Compound; Space group; System; Functional; Remark; Result
ZrHfO4; Pc, #7; N(O)-Sc(Hf), polar orthorhombic phase, Hf and Zr in alternate (001) planes, charge +1, spin 1/2, on the O site with 2 Hf and 1 Zr at a mean 2.11 Å, about C1 symmetry, nucleus: N with 1 O at 1.39 Å, 1 Sc at 2.08 Å and 1 Zr at 2.21 Å, part of the defect and with the most spin; r2SCAN on HSE06 geometries; -; "¹⁴N nuclear quadrupole coupling constant -7.22 MHz; net spin within the atom's Voronoi cell 0.762 electrons"
BN; F-43m; Si on B's site next to Si on B's site, charge +1, spin 1/2, about C2v symmetry, nucleus: N with 3 B at 1.57 Å and 1 Si at 1.73 Å, 1.73 Å from the atom with the most spin, mean of 2 alike; r2SCAN on HSE06 geometries; -; "¹⁴N nuclear quadrupole coupling constant -0.74 MHz; net spin within the atom's Voronoi cell 0.007 electrons"
wurtzite AlN; P63mc, #186; B(Al)-C(N), charge +2, spin 1/2, about Cs symmetry, nucleus: N with 1 B at 1.51 Å and 3 Al at 1.92 to 2.00 Å, 2.57 Å from the atom with the most spin, mean of 2 alike; r2SCAN on HSE06 geometries; the sign means little, as η is near 1; ¹⁴N nuclear quadrupole coupling constant -1.22 MHz
rutile SnO2; P42/mnm; N on O's site next to N on O's site, charge +1, spin 1/2, about C1 symmetry, nucleus: N with 1 N at 1.42 Å and 3 Sn at 2.14 to 2.23 Å, part of the defect, 1.42 Å from the atom with the most spin; r2SCAN on HSE06 geometries; "this charge is never the stable one; the sign means little, as η is near 1"; ¹⁴N nuclear quadrupole coupling constant 4.10 MHz
Si2N2O; Cmc21, #36; Ni(Si) center, charge 0, spin 2, about C1 symmetry, nucleus: N with 2 Si at 1.70 Å and 1 Ni at 1.84 Å, 1.84 Å from the atom with the most spin; r2SCAN on HSE06 geometries; -; "¹⁴N nuclear quadrupole coupling constant -0.76 MHz; net spin within the atom's Voronoi cell 0.343 electrons"
wurtzite GaN; P63mc; B on Ga's site next to Fe on Ga's site, charge +1, spin 3, about C1 symmetry, nucleus: N with 3 Ga at 1.93 Å, 3.83 Å from the atom with the most spin; r2SCAN on HSE06 geometries; "a state with opposed spins is lower; not HSE06's ground state"; "¹⁴N nuclear quadrupole coupling constant 4.14 MHz; net spin within the atom's Voronoi cell 0.778 electrons"
β-Si3N4; P63/m, #176; Ge(Si)-Si(N), charge +2, spin 1/2, on the N site with 3 Si at a mean 1.74 Å, about Cs symmetry, nucleus: N with 3 Si at 1.73 to 1.74 Å, 3.32 Å from the atom with the most spin, mean of 2 alike; r2SCAN on HSE06 geometries; -; "¹⁴N nuclear quadrupole coupling constant -2.27 MHz; net spin within the atom's Voronoi cell 0.036 electrons"
monoclinic ZrO2; P21/c, #14; N(O)-N(O), charge +1, spin 1/2, on the O site with 3 Zr at a mean 2.09 Å and the O site with 3 Zr at a mean 2.09 Å, about C1 symmetry, nucleus: N with 1 N at 1.35 Å and 3 Zr at 2.21 to 2.22 Å, part of the defect, 1.35 Å from the atom with the most spin; DD-PBE0 on HSE06 geometries; the sign means little, as η is near 1; ¹⁴N nuclear quadrupole coupling constant 3.12 MHz
C; Fd-3m, #227; N(C)-V(C), charge 0, spin 1/2, about Cs symmetry, nucleus: N with 3 C at 1.47 to 1.48 Å, part of the defect, 2.74 Å from the atom with the most spin; r2SCAN on HSE06 geometries; may be spin-contaminated; "¹⁴N nuclear quadrupole coupling constant -6.61 MHz; net spin within the atom's Voronoi cell 0.025 electrons"
monoclinic HfO2; P21/c, #14; N(O)-Cu(i), charge -1, spin 1/2, on the O site with 4 Hf at a mean 2.20 Å, about C1 symmetry, nucleus: N with 1 Cu at 2.11 Å and 4 Hf at 2.14 to 2.22 Å, part of the defect, 2.11 Å from the atom with the most spin; r2SCAN on HSE06 geometries; this charge is never the stable one; "¹⁴N nuclear quadrupole coupling constant 1.16 MHz; net spin within the atom's Voronoi cell 0.011 electrons"
B1 MgO; -; Ga(Mg)-N(O), charge +1, spin 1/2, about C2v symmetry, nucleus: N with 1 Ga at 1.99 Å and 5 Mg at 2.17 to 2.22 Å, part of the defect and with the most spin; r2SCAN on HSE06 geometries; -; "¹⁴N nuclear quadrupole coupling constant 5.91 MHz; net spin within the atom's Voronoi cell 0.759 electrons"
α-Al2O3; R-3c, #167; N(O)-Cu(i), charge +3, spin 3/2, about C1 symmetry, nucleus: N with 1 Cu at 1.93 Å and 4 Al at 1.96 to 2.27 Å, part of the defect and with the most spin; PBEsol on HSE06 geometries; the sign means little, as η is near 1; ¹⁴N nuclear quadrupole coupling constant -3.80 MHz